First-principles data

- VPd8 (I4/mmm), Zn substituting for Pd (next to 10 Pd and 2 V), 1 in 24: r2SCAN density of states within about 0.4 eV of the Fermi level 0.881 states/eV per atom